Computed values

DFT-PBEsol run on CaGeO₃ perovskite (space group Pnma), -0.5% [001] uniaxial strain finished: static ε_r = 19; vs expt.: CaGeO3 (perovskite, Pnma): static permittivity = 25 (approximate, decompressed high-pressure phase, infrared reflectivity)
DFT-r2SCAN run on Ga2InB2P5 (space group Cm) finished: enthalpy of formation = -0.2 eV atom⁻¹
DFT-PBEsol run on Li₂Ba₂ZrS₅ (space group C2/m), -1% (001) biaxial strain finished: wavenumber of the lowest-lying optical phonon at the Brillouin zone centre (negative if imaginary) = 56.90 cm^-1
LDA (VWN) run on Ba3CaS4 (space group P4/mmm), on the lattice of Ba3CaSe4 finished: calculated lowest direct bandgap = 2.123 eV
DFT-r2SCAN run on zinc-blende BP, -3.6% [001] uniaxial strain finished: E(ε) − E(0) = 16.21 meV/atom, uniaxial stress (tension positive) = -12.12 GPa
PET-OMAD-S (machine-learned potential) run on Pb₃P₄ (space group P-43m) (remark: without LO-TO splitting) finished: highest phonon wavenumber at q = 0 (without LO–TO splitting) = 255 cm^-1
DFT-PBEsol run on Pb₅ZnSe₂Te₄ (space group P3m1) finished: V/N = 38 Å³/atom
DFT-PBEsol run on TaPt (space group P4/nmm) finished: wavenumber of the lowest-lying optical phonon at the Brillouin zone centre (negative if imaginary) = 114.2 cm^-1
DFT-r2SCAN run on V₄CN (space group C2/m) finished: density ρ = 6.012 g cm⁻³, average nearest-neighbor distance ⟨d_NN⟩ = 1.999 Å, a-axis lattice constant = 10.19 Å, unit-cell parameter b = 2.869 Å, c-axis lattice parameter = 4.970 Å, β angle of the conventional unit cell = 119.2 °
PBEsol+D3 run on Mg₄O₃F₂ (space group C2/m) finished: harmonic mean of the directional hole effective masses = 2.485 m_e
DFT-PBEsol run on Ti2TaVMn (space group Fmm2) finished: density ρ = 8.762 g cm⁻³, average nearest-neighbor distance ⟨d_NN⟩ = 2.592 Å, average distance between V and its 14 nearest neighbours = 2.855 Å, average distance between Ta and its 14 nearest neighbours = 2.888 Å
OFR2 run on LaPt₂GaGe (space group I4mm) finished: enthalpy of formation = -0.9 eV atom⁻¹
TPSS run on Co₃Si (space group Pm-3m), (111) biaxial strain, ε_∥ = +1.5%, ε_⊥ = 0 finished: average DOS within approximately ±0.2 eV of the Fermi level = 1.358 states/eV per atom, Fermi velocity averaged over the Fermi surface = 1.683 10⁵ m/s, near-E_F spin polarization = -78.06 %, largest local magnetic moment (spin contribution) = 1.093 Bohr magnetons
rMS-RPBEl run on Pb3Be2S5 (space group R-3m) (remark: doubtful: it includes the strain energy of another functional's geometry) finished: enthalpy of formation = -0.3 eV atom⁻¹
DFT-r2SCAN run on Ba₄Pd₂CuAuP₄ (space group Imm2) finished: average DOS within approximately ±0.4 eV of the Fermi level = 0.280 states/eV per atom, ω_max(Γ) of the simulation cell = 281.1 cm^-1, Ba₂PdCuP₂–Ba₂PdAuP₂ mixing energy (P-6m2 endmembers as reference) = -1.723 meV/atom
MACE-MPA-0 (machine-learned potential) run on SrTa₂S₄O₂ (space group C2) (remark: doubtful: the cell and its end members may not have kept one structure) finished: SrTa₂O₆–SrTa₂S₆ mixing energy (P-31m endmembers as reference) = 4.020 meV/atom